Compound; Symmetry; System; Method; Remark; Result
HfZrO4; #4; Gd dopant on a Zr site, chemically ordered alloy; r2SCAN with HSE06 band edges + a polaron self-interaction correction; "a charge may not be stable; the host's gap may be too narrow; the carriers probably lie mostly on the host's atoms; this method missed its lab check; 4f levels left out"; "(0/-) thermodynamic transition level above the valence band edge 0.77 eV; (0/-) thermodynamic transition level below the conduction band edge 4.94 eV"
AlN; -; Sb dopant on an Al site; r2SCAN with HSE06 band edges; "a charge may not be stable; the host's gap may be too narrow"; "(+/0) thermodynamic transition level above the valence band edge 3.33 eV; (+/0) thermodynamic transition level below the conduction band edge 2.26 eV; (0/-) thermodynamic transition level above the valence band edge 4.81 eV; (0/-) thermodynamic transition level below the conduction band edge 0.79 eV; (-/2-) thermodynamic transition level above the valence band edge 4.98 eV; (-/2-) thermodynamic transition level below the conduction band edge 0.62 eV"
diamond (C); -; substitutional Ru atom, total spin moment of 1 μB in the +1 charge state and 0 μB in the 0 charge state; r²SCAN; "one charge would lose its carrier to a band; this method missed its lab check"; "(+/0) thermodynamic transition level above the valence band edge -0.31 eV; (+/0) thermodynamic transition level below the conduction band edge 4.67 eV"
rutile SnO2; P42/mnm; Er on Sn's site; DD-RSH-CAM; "a lower state may be missing; the carriers may be the host's own; a charge may not be stable; the host's gap may be too wide; this method missed its lab check; 4f levels left out"; "(+/0) thermodynamic transition level above the valence band edge 0.79 eV; (+/0) thermodynamic transition level below the conduction band edge 3.35 eV"
h-BN; #194; Pt dopant on a B site; r2SCAN+rVV10 with HSE06 band edges; "spin-orbit coupling matters here, and is left out; less sure for a partly filled d or f shell; the host's gap may be too narrow"; "(+/0) thermodynamic transition level above the valence band edge 1.87 eV; (+/0) thermodynamic transition level below the conduction band edge 3.64 eV; (0/-) thermodynamic transition level above the valence band edge 3.14 eV; (0/-) thermodynamic transition level below the conduction band edge 2.37 eV; (-/2-) thermodynamic transition level above the valence band edge 4.40 eV; (-/2-) thermodynamic transition level below the conduction band edge 1.11 eV"
α-MoTe2; -; Sb dopant on a Te site; r2SCAN+rVV10 with HSE06 band edges + a hydrogenic model with r2SCAN's band mass; this method missed its lab check; "(0/-) thermodynamic transition level above the valence band edge 0.08 eV; (0/-) thermodynamic transition level below the conduction band edge 1.11 eV"
2H-MoS2; P63/mmc; interstitial Li; r2SCAN+rVV10 with HSE06 band edges + a hydrogenic model with r2SCAN's band mass; a lower state may be missing; "(+/0) thermodynamic transition level above the valence band edge 1.39 eV; (+/0) thermodynamic transition level below the conduction band edge 0.09 eV"
α-Si3N4; -; Al interstitial; r2SCAN with HSE06 band edges; "a lower state may be missing; the host's gap may be too narrow"; "(2-/3-) thermodynamic transition level above the valence band edge 5.02 eV; (2-/3-) thermodynamic transition level below the conduction band edge 1.11 eV"